When HfCl4 adsorbed on a full inhibitor layer of pyridine (bound by pyridine → pyridine*; 1.9 per nm²), less one molecule per cell, on disordered RuO2 layer on Ru(0001), with 3.8 OH per nm² (a model of ruthenium's native oxide) (1.57 nm² cell) is calculated with transition-state theory on r²SCAN+rVV10 (remark: not checked against measurements; a better pose may have been missed; one patch of a glass that a learned potential made; with estimated vibrations), the molecular desorption activation energy from the local Arrhenius slope at 250 °C is 2.65 eV, the log10 of the pre-exponential factor for molecular desorption in s⁻¹ at 250 °C is 18.7, the log10 of the molecular desorption rate constant in s⁻¹ at 150 °C is -12.8, the log10 of the molecular desorption rate constant in s⁻¹ at 250 °C is -6.8 and the log10 of the molecular desorption rate constant in s⁻¹ at 350 °C is -2.7. When MoF6 adsorbed on a full inhibitor layer of (dimethylamino)trimethylsilane (bound by SiMe3(NMe2) → SiC5H14N* + ½ H2; 2.0 per nm²), less one molecule per cell, on bare Mo(110) slab (1.54 nm² supercell) is calculated with transition-state theory on r²SCAN+rVV10 (remark: not checked against measurements; with estimated vibrations), the molecular desorption activation energy from the local Arrhenius slope at 400 °C is 3.91 eV, the log10 of the pre-exponential factor for molecular desorption in s⁻¹ at 400 °C is 16.2, the log10 of the molecular desorption rate constant in s⁻¹ at 250 °C is -21.5, the log10 of the molecular desorption rate constant in s⁻¹ at 400 °C is -13.0 and the log10 of the molecular desorption rate constant in s⁻¹ at 550 °C is -7.7. We ran transition-state theory on rev-vdW-DF2//r²SCAN+rVV10 on MoO2Cl2 adsorbed on a full inhibitor layer of bis(dimethylamino)dimethylsilane (bound by SiMe2(NMe2)2 → SiC4H12N* + C2H6N*; 1.3 per nm²) on bare C54-TiSi2(001) slab (1.57 nm² supercell) (remark: not checked against measurements; the slab has a lower form; with estimated vibrations) and found that its molecular desorption activation energy from the local Arrhenius slope at 400 °C is 4.36 eV, its log10 of the molecular desorption rate constant in s⁻¹ at 250 °C is -24.2, its log10 of the molecular desorption rate constant in s⁻¹ at 400 °C is -14.8 and its log10 of the molecular desorption rate constant in s⁻¹ at 550 °C is -8.8. When tricarbonyl(trimethylenemethane)ruthenium adsorbed on a full inhibitor layer of 1,2-ethanedithiol (bound by ethanedithiol + NH2* → C2H5S2* + NH3; 3.4 per nm²), less one molecule per cell, on non-crystalline Si3N4 with 4.3 surface NH2 and 4.3 surface NH per square nanometer (1.16 nm² supercell) is calculated with transition-state theory on optB88-vdW//r²SCAN+rVV10 (remark: not checked against measurements; one patch of a glass that a learned potential made; the reference layer relaxed to a lower form; the slab has a lower form; with estimated vibrations), the molecular desorption activation energy from the local Arrhenius slope at 250 °C is 0.86 eV, the log10 of the molecular desorption rate constant in s⁻¹ at 150 °C is 7.3, the log10 of the molecular desorption rate constant in s⁻¹ at 250 °C is 9.2 and the log10 of the molecular desorption rate constant in s⁻¹ at 350 °C is 10.6. When bis(ethylbenzene)molybdenum adsorbed on amorphous WO3 with 4.1 OH per nm² (a model of tungsten's native oxide) (1.46 nm² cell) is calculated with transition-state theory on rev-vdW-DF2//r²SCAN+rVV10 (remark: not checked against measurements; an electron probably moves on adsorption; one patch of a glass that a learned potential made; the adsorbed molecule is an ion), the molecular desorption activation energy from the local Arrhenius slope at 250 °C is 1.32 eV, the log10 of the molecular desorption rate constant in s⁻¹ at 150 °C is 2.6, the log10 of the molecular desorption rate constant in s⁻¹ at 250 °C is 5.6, the log10 of the molecular desorption rate constant in s⁻¹ at 350 °C is 7.6 and the log10 of the molecular desorption rate constant in s⁻¹ at 450 °C is 9.1. When HfCl4 adsorbed on a full inhibitor layer of butylphosphonic acid (bound by BuPO3H2 → PC4H10O3* + H*; 2.8 per nm²), less one molecule per cell, on wurtzite CoO(0001) with 5.7 bridging OH per nm² (a model of cobalt's native oxide) (1.40 nm² cell) is calculated with transition-state theory on optB88-vdW//r²SCAN+rVV10 (remark: not checked against measurements; this method nearly closes the oxide's gap; with estimated vibrations), the molecular desorption activation energy from the local Arrhenius slope at 250 °C is 2.93 eV, the log10 of the molecular desorption rate constant in s⁻¹ at 150 °C is -17.0, the log10 of the molecular desorption rate constant in s⁻¹ at 250 °C is -10.3 and the log10 of the molecular desorption rate constant in s⁻¹ at 350 °C is -5.8. We ran transition-state theory on ωB97M-V//r²SCAN+rVV10 on Hf(NO3)4 adsorbed on a full inhibitor layer of acetic acid (bound by AcOH + OH* → C2H3O2* + H2O; 6.7 per nm²), less one molecule per cell, on amorphous HfO2 with 6.7 OH per nm² (1.19 nm² cell) (remark: not checked against measurements; one patch of a glass that a learned potential made; with estimated vibrations) and found that its molecular desorption activation energy from the local Arrhenius slope at 250 °C is 1.62 eV, its log10 of the molecular desorption rate constant in s⁻¹ at 150 °C is 1.4, its log10 of the molecular desorption rate constant in s⁻¹ at 250 °C is 5.1 and its log10 of the molecular desorption rate constant in s⁻¹ at 350 °C is 7.6. When MoCl5 adsorbed on a full inhibitor layer of benzaldehyde (bound by benzaldehyde → benzaldehyde*; 2.2 per nm²) on clean (100) surface of TiN (1.78 nm² supercell) is calculated with transition-state theory on optB88-vdW//r²SCAN+rVV10 (remark: not checked against measurements; with estimated vibrations), the molecular desorption activation energy from the local Arrhenius slope at 400 °C is 3.74 eV, the log10 of the molecular desorption rate constant in s⁻¹ at 250 °C is -16.8, the log10 of the molecular desorption rate constant in s⁻¹ at 400 °C is -8.7 and the log10 of the molecular desorption rate constant in s⁻¹ at 550 °C is -3.6.